Simulation summary

At the optB86b-vdW level, AlGeTe2 (space group R-3m) (keeping the InGeTe2 lattice) shows a calculated E_gap of 0.00 eV.
According to DD-RSH-CAM, Zr3S2Se4 (space group R3) (uniaxial [0001] strain of +2%, laterally clamped) has a calculated E_gap of 1.35 eV.
According to TM, AgCuAl6 (space group Fm-3m) has a calculated E_gap of 0.00 eV.
According to vdW-DF-C09, NaLuPo2 (space group R-3m) (under uniaxial strain of +0.8% in the [11-20] direction) has a calculated E_gap of 0.86 eV.
According to r2SCAN+D3(BJ)-ATM, CaAg2In (space group I4/mmm) has a calculated E_gap of 0.00 eV.
According to DD-RSH-CAM+SOC, Li6YLuAs4 (space group C2/m) ((100) biaxial strain, ε = +1%) has a calculated E_gap of 0.56 eV.
According to r2SCAN+D4, Zn2AlBiO6 (space group R3) has a calculated E_gap of 1.19 eV.
According to DFT-HSE06, ordered In0.75Ga0.25P0.75Sb0.25 (space group R3m) (under uniaxial strain of +3% in the [1-100] direction) has a calculated E_gap of 0.53 eV.
At the DFT-HSE06 level, LiNbIrGa (space group F-43m) shows a calculated E_gap of 1.04 eV.
According to GW (G0W0 from r2SCAN), ZnSiN2 (space group I-42d) has a calculated E_gap of 4.81 eV.
According to PBE0, Ba4Se3Te (space group I4/mmm) (+1% uniaxial strain along [110]) has a calculated E_gap of 3.30 eV.
At the DFT-HSE06 level, ZnGeO3 ilmenite ((11-20) biaxial strain, ε = +3%) shows a calculated E_gap of 4.08 eV.
According to DFT-HSE06, CoSnCl5F (space group P1) (at p = 2 GPa) has a calculated E_gap of 3.55 eV.
At the DFT-HSE06 level, ordered LiAlSe1.5Te0.5 (space group C2) shows a calculated E_gap of 3.52 eV.
At the BEEF-vdW level, ordered Al0.5Ga0.5PO4 (space group C2) shows a calculated E_gap of 4.83 eV.
According to GW (G0W0 from r2SCAN), anti-Ruddlesden-Popper Ca4Sb2O (keeping the Ca4Bi2O lattice) has a calculated E_gap of 2.24 eV.
According to HISS, Ti2HfNbC4 (space group P4mm) has a calculated E_gap of 0.00 eV.
At the HSEsol level, TiGeO4 (space group I-4m2) (+2.4% biaxial strain in the (001) plane, other dimensions held) shows a calculated E_gap of 3.92 eV.
At the DFT-HSE06 level, SnSi2 (space group P3m1) ((0001) biaxial strain, ε = +2.4%) shows a calculated E_gap of 0.48 eV.
According to LDA (VWN), Na2ThP2 (space group P-3m1) (+4.5% uniaxial strain along [0001], other dimensions held) has a calculated E_gap of 1.29 eV.
At the DFT-HSE06 level, ordered Ga0.6In0.4As0.8Sb0.2 (space group Cm) shows a calculated E_gap of 0.61 eV.
According to SCAN+rVV10, 2H-YCuO2 (at p = 5 GPa) has a calculated E_gap of 2.99 eV. Measurements on YCuO2 (phase not stated) at ambient pressure find an optical gap of 3.5 eV.
According to DFT-PBEsol, CsInW2O8 (space group P-3m1) ((10-10) biaxial strain, ε = -2%) has a calculated E_gap of 4.60 eV.
According to DFT-HSE06, BaIrH6 (space group R-3m) has a calculated E_gap of 0.00 eV.
At the DFT-HSE06 level, MoO3-II ((001) biaxial strain, ε = +3%) shows a calculated E_gap of 3.72 eV. In experiments on unstrained MoO3 (α), the band gap is 3.0 eV (approximate, reported values vary from 2.7 to 3.2 eV).
At the TPSSh level, ordered Sc0.5In0.5N (space group P4/nmm) ((001) biaxial strain, ε = -1.5%) shows a calculated E_gap of 1.14 eV.
According to DFT-HSE06, Sr5In (space group R32) has a calculated E_gap of 0.00 eV.
According to HSE06+D3(BJ), Sn2GeSSe5 (space group P3m1) (+1.8% shear, axes [11-20] and [1-100]) has a calculated E_gap of 0.58 eV.
At the GLLB-SC level, tetragonal SrHfO3 shows a calculated E_gap of 7.18 eV. In the lab, SrHfO3 (cubic perovskite, Pm-3m) shows a band gap of 6.1 eV.
According to DFT-PBEsol, ordered PbHf0.5Ti0.5Se3 (space group P-1) has a calculated E_gap of 0.00 eV.
According to HISS, PdSn (space group P63/mmc) has a calculated E_gap of 0.00 eV. As measured, PdSn (B31, Pnma) has a band gap of 0 eV (a metal, no gap).
At the HSE12 level, InGa3P4 (space group P3m1) (on the lattice of InGa3As4) shows a calculated E_gap of 1.51 eV.